Calculated properties

In experiments on GeS2 (phase not stated), the density is 2.94 g/cm³ (287 K) and the cohesive energy is 3.63 eV per atom (heats of formation). When GeS2 (germanium disulfide) (space group #152) is calculated with r2SCAN meta-GGA, the density is 3.24 g/cm³, the energy above competing phases is 100 meV/atom and the cohesive energy is 3.56 eV/atom.
We ran r2SCAN+rVV10 on Mo1 O5 Sb1 (space group #2) and found that its density is 5.67 g/cm³, its energy above competing phases is 29 meV/atom and its cohesive energy is 5.13 eV/atom.
When As2 Cr2 Cu1 (space group #71) is calculated with r2SCAN+rVV10, the density is 6.86 g/cm³, the energy above competing phases is 36 meV/atom, the cohesive energy is 3.84 eV/atom and the states at Fermi level is 0.27 per eV per atom.
We ran r2SCAN+U+rVV10 on Bi2 Co2 O5 (space group #46) and found that its density is 8.10 g/cm³ and its energy above competing phases is 81 meV/atom.
We ran r2SCAN meta-GGA on Fe1 Ge3 Ni5 (space group #62) and found that its density is 8.94 g/cm³, its cohesive energy is 4.57 eV/atom and its states at Fermi level is 0.47 per eV per atom.
We ran r2SCAN+U+rVV10 on Fe1 O6 Sb2 Sc1 (space group #27) and found that its density is 5.31 g/cm³ and its energy above competing phases is 60 meV/atom.
When Ba1 Bi3 Li3 Sr2 (space group #193) is calculated with r2SCAN+rVV10, the density is 5.82 g/cm³ and the cohesive energy is 3.07 eV/atom.
When As2 Co2 La1 (space group #139) is calculated with r2SCAN meta-GGA, the density is 7.82 g/cm³, the energy above competing phases is 59 meV/atom, the cohesive energy is 4.58 eV/atom and the states at Fermi level is 0.52 per eV per atom.
We ran r2SCAN meta-GGA on Co16 Mn7 Sc1 Si8 (space group #225) and found that its density is 7.49 g/cm³, its energy above competing phases is 13 meV/atom, its cohesive energy is 4.85 eV/atom and its states at Fermi level is 0.30 per eV per atom.
When TiPd3Zn2 (space group P-3m1) is calculated with r2SCAN meta-GGA, the density is 9.52 g/cm³, the energy above competing phases is 63 meV/atom, the cohesive energy is 3.88 eV/atom and the states at Fermi level is 0.68 per eV per atom.
We ran r2SCAN meta-GGA on Al3 Co2 Cu1 (space group #123) and found that its density is 6.10 g/cm³, its energy above competing phases is 7 meV/atom, its cohesive energy is 4.46 eV/atom and its states at Fermi level is 0.24 per eV per atom.
We ran r2SCAN meta-GGA on Mg2 O5 Y2 (space group #11) and found that its density is 4.50 g/cm³, its energy above competing phases is 70 meV/atom and its cohesive energy is 6.28 eV/atom.